DFT results

## Fe5Co4Pt (P4/mmm)
MACE-MPA-0 (machine-learned potential) results
elastic stiffness constant C44: 127.8 GPa
Poisson's ratio from the Hill-averaged bulk and shear moduli: 0.325
polycrystalline P-wave velocity: 5.696 km s⁻¹
polycrystalline transverse sound velocity: 2.899 km s⁻¹
Debye temperature (elastic): 420.6 K

## Cs2AgCuBr6 (I4/mmm)
PET-MAD-S 1.6+D3(BJ) (machine-learned potential) results
elastic stiffness constant C44: 11.78 GPa
Poisson's ratio from the Hill-averaged bulk and shear moduli: 0.246
polycrystalline P-wave velocity: 2.759 km s⁻¹
polycrystalline transverse sound velocity: 1.601 km s⁻¹
Debye temperature (elastic): 168.8 K

## La3Ag3Si2Ge (P-62m)
PET-OMat-S (machine-learned potential) results
elastic stiffness constant C44: 46.98 GPa
Poisson's ratio from the Hill-averaged bulk and shear moduli: 0.290
polycrystalline P-wave velocity: 3.986 km s⁻¹
polycrystalline transverse sound velocity: 2.168 km s⁻¹
Debye temperature (elastic): 252.0 K

## Rb (Im-3m)
PBEsol+D3 results
elastic stiffness constant C44: 2.44 GPa
Poisson's ratio from the Hill-averaged bulk and shear moduli: 0.332
experiment: C44 1.71 GPa (cubic, single crystal, 170 K), Poisson's ratio 0.3 (bcc, 298 K)

## CsKZn2Bi2 (P-3m1)
PET-OMat-S (machine-learned potential) results
elastic stiffness constant C44: 7.61 GPa
Poisson's ratio from the Hill-averaged bulk and shear moduli: 0.205
polycrystalline P-wave velocity: 2.529 km s⁻¹
polycrystalline transverse sound velocity: 1.540 km s⁻¹
Debye temperature (elastic): 150.3 K

## V2NbGa2 (P4/mbm)
PET-OMat-S (machine-learned potential) results
elastic stiffness constant C44: 96.97 GPa
Poisson's ratio from the Hill-averaged bulk and shear moduli: 0.381
polycrystalline P-wave velocity: 5.359 km s⁻¹
polycrystalline transverse sound velocity: 2.350 km s⁻¹
Debye temperature (elastic): 318.6 K

## Ga8N7Sb (I-42m)
PET-OMat-S (machine-learned potential) results
elastic stiffness constant C44: 95.56 GPa
Poisson's ratio from the Hill-averaged bulk and shear moduli: 0.264
H_V (empirical estimate): 11.21 GPa
polycrystalline P-wave velocity: 6.222 km s⁻¹
polycrystalline transverse sound velocity: 3.525 km s⁻¹
Debye temperature (elastic): 490.1 K

## CsK3Cl8F4 (I4/mmm)
PET-MAD-S 1.6 (machine-learned potential) results
elastic stiffness constant C44: 0.33 GPa
Poisson's ratio from the Hill-averaged bulk and shear moduli: 0.377